First-principles data

PBEsol run on hP12-WB2 (P6_3/mmc, #194) finished: cell length a = 3.000 Å, unit-cell parameter c = 13.94 Å, ρ = 12.56 g/cm3, avg. NN distance rNN = 1.932 Å [experimental value: a = 2.983, c = 13.879 Å (hexagonal); WB2 (hexagonal): density = 12.75 g/cm³]
PBE run on In5GaAlN7 (R3m, #160), -1.2% biaxial strain in the (0001) plane finished: cell length a = 3.410 Å, unit-cell parameter c = 60.03 Å, ρ = 6.335 g/cm3, avg. NN distance rNN = 2.060 Å, smallest first-neighbour distance of aluminum = 1.874 Å, maximum first-shell bond length around aluminum = 2.041 Å